Simulation summary

PaNiAg4 in P4/nmm; r2SCAN; E_f: -0.03 eV atom⁻¹
SrMo2O7 in P1, no spin; r2SCAN; computed band gap: 2.74 eV
SiS2 (silicon disulfide) in No. 137; r2SCAN+rVV10; E_f: -0.70 eV atom⁻¹; vs experimental value: SiS2 (Ibam): formation enthalpy = -250.6 kJ/mol (298 K)
Mo2O3 (molybdenum(III) oxide) in No. 167; r2SCAN; G-modulus: 169 GPa; E: 426 GPa